Formula, Symmetry, Functional, Shear modulus of elasticity [GPa], Young's modulus [GPa], Poisson's ratio, Calculated density [g/cm³], Modulus of hydrostatic compression [GPa], Universal anisotropy index (5G_V/GR + KV/KR − 6)
Sc3PtAuIn3, P-6, DFT (r2SCAN), 46.2, 119, 0.29, 8.74, 93.3, 0.27